Within vdW-DF-cx, a two-dimensional crystal of SnGeS4 (at the lattice parameters of SnGeSe4) is found to have an electron affinity (EA) of 5.89 eV.